a-Si:H supercell of composition H12Si108 (hydrogen atomic fraction 10%), one Ar atom, lowest-energy site in one cell, centered 2.31 Å from the nearest atom of the pristine glass, shortest contact Ar–H 2.47 Å by rev-vdW-DF2 on r2SCAN+rVV10 geometries (remark: not checked against measurements; a learned potential made the glass) -> binding energy of the dissolved species in the host (free gas as zero, negative if bound) 0.11 eV
freestanding (001)-oriented nonpolar Pbcn HfO2 thin film with a thickness of 6 cation layers, indices for (a, b, c) = (4.9, 5.7, 5.2) Å, 1 H2O(ads) per 28 Å² on each side by r2SCAN+rVV10 (remark: not checked against measurements) -> mean surface M–(μ_2-O) bond distance 1.96 Å, average Bader charge on surface O atoms bonded to 2 cations -1.26 e, mean surface M–(μ_3-O) bond distance 2.11 Å, average Bader charge on surface O atoms bonded to 3 cations -1.35 e, average bond length of surface OH bonded to 1 metal atom 2.03 Å, average Bader charge per surface OH with 1 cation neighbor -0.68 e
wurtzite ZnO with Be on 8.33% of the cation sites, (0001) film at 0% biaxial strain, one quasi-random Zn44Be4O48 cell by r2SCAN (remark: not checked against measurements) -> ε⊥^S (static, E ⊥ c) 8.72, clamped static relative permittivity along the c axis 9.58
Ir in Fm-3m, free-standing 0.27 nm thick (110) film, 2 atomic layers, 300 K, current along [001] by RPBE on rescaled r2SCAN geometries (remark: not checked against measurements) -> ballistic conductance divided by width (Gb/W) 4.66 G₀/nm, G_ballistic/A 1.31 ×10¹⁵ S/m², ratio of ballistic conductance per cross-sectional area to that of the bulk 0.653, conductivity normalised by its bulk value at the same constant τ 0.330